Computed values

* CaAl2C2 (P-3m1): PET-OMat-S+D3(BJ) (machine-learned potential) incompressibility 129 GPa
* NaLi2Ag3C6 (R32): LDA incompressibility 45 GPa
* Rh3CuAl4 (P4/mmm): SevenNet-0 (machine-learned potential) incompressibility 168 GPa
* Hg6S2Se3Te (P3m1): PET-OMat-S (machine-learned potential) incompressibility 41 GPa
* KLi2Bi (Pmmn): PBEsol incompressibility 16 GPa
* Ge2SeS2 (Cc): PBEsol incompressibility 8 GPa
* CsZnP (P6_3/mmc): PBEsol incompressibility 39 GPa
* Ta2HfB6 (P6/mmm): SevenNet-0 (machine-learned potential) incompressibility 305 GPa
* iridarsenite (iridium diarsenide): PET-OMAD-S (machine-learned potential) incompressibility 153 GPa
* TaVGe (I4/mmm): MACE-MPA-0 (machine-learned potential) incompressibility 197 GPa
* WSi (P4/nmm): PET-OMAD-S (machine-learned potential) incompressibility 233 GPa
* K2Li4PSb (Pmm2): PBEsol+D4 incompressibility 21 GPa
* ZnNbCu4 (F-43m): PET-OMat-S (machine-learned potential) incompressibility 138 GPa
* Pb3SSe2 (C2/c): PBEsol incompressibility 55 GPa
* Mg2GeSiP4 (I-4): PET-OMat-S (machine-learned potential) incompressibility 67 GPa
* CrAg5 (Cmmm): PET-OMat-S (machine-learned potential) incompressibility 79 GPa
* InB2P2Sb (P3m1): PET-OMat-S (machine-learned potential) incompressibility 85 GPa
* VRuNi2 (P4/mmm): PBEsol incompressibility 264 GPa
* Ru2CuAl (P4mm): PET-MAD-S 1.6 (machine-learned potential) incompressibility 196 GPa
* Ti4InC2S (P-6m2): SevenNet-l3i5 (machine-learned potential) incompressibility 147 GPa
* NbTiCN (P-6m2): PET-OMat-S (machine-learned potential) incompressibility 249 GPa
* Li2AcAlTe3S (Cm): PBEsol incompressibility 36 GPa
* Ca2Au2AsP (C2/m): r2SCAN incompressibility 73 GPa
* MgCd2C3N6 (C2/m): PBEsol incompressibility 99 GPa
* ZrRuAl2 (F-43m): PBEsol incompressibility 159 GPa
* ReAlGe (P4/nmm): PET-OMAD-S (machine-learned potential) incompressibility 190 GPa
* Cs2LiOCl (P4/mmm): PBEsol incompressibility 26 GPa
* TiV2C2 (R-3m): HSE06 incompressibility 260 GPa
* MnFe3 (Pm-3n): SevenNet-l3i5 (machine-learned potential) incompressibility 205 GPa
* WPdCu (Cmcm): PBEsol incompressibility 243 GPa
* ZrAuCuAl (F-43m): EAM (force field) incompressibility 106 GPa
* CdZn3SeS2Te (Cm): PBEsol incompressibility 59 GPa